Simulation summary

We ran r²SCAN+SOC on GaZn2Ca3 (space group P4/mmm) and found that its density of states within about 0.2 eV of the Fermi level is 0.484 states/eV per atom. When Ta3Ti (space group P4/mmm) is calculated with vdW-DF3-opt1, the density of states within about 0.2 eV of the Fermi level is 1.629 states/eV per atom and the mean Fermi velocity is 4.136 10⁵ m/s.